Calculated properties

| Compound | Case | Functional | Remark | Surface segregation energy from a substitutional site in bulk Au, solute at its most stable site on either fracture surface (negative if bound) [eV] |
|---|---|---|---|---|
| Tl-doped Σ9 (221)[1-10] symmetric tilt grain boundary of fcc Au | 1 solute atom per 0.77 nm² | r2SCAN | not checked against measurements | -1.31 |